We ran r2SCAN on the (1 1 0) facet of Al13Mg16 (I-43m) and found that its surface energy is 0.71 J/m^2.

We ran r2SCAN on the (110) surface of Ag2CdSiS4 (Pmn21) and found that its surface energy is 0.28 J/m^2.

When the (0 1 0) facet of ordered Ga0.75Al0.25Sb0.25As0.75 (Pmm2) is calculated with r2SCAN, the surface energy is 0.62 J/m^2.

We ran r2SCAN on the (10-11) facet of langasite-type calcium gallogermanate and found that its surface energy is 1.10 J/m^2.

We ran r2SCAN on the (1 0 0) facet of NiPt2Zr3 (Cmcm) (spin polarization neglected) and found that its surface energy is 1.97 J/m^2.

We ran r2SCAN+rVV10 on the (10-17) facet of CsTe2Zr (R-3m) and found that its surface energy is 0.42 J/m^2.

We ran r2SCAN+rVV10 on the (0 0 1) facet of Br6CaCs2Sn (P21/c) and found that its surface energy is 0.25 J/m^2.

When the (1 0 0) facet of ordered Mg0.5Cd0.5Te (P-4m2) is calculated with r2SCAN+rVV10, the surface energy is 0.42 J/m^2.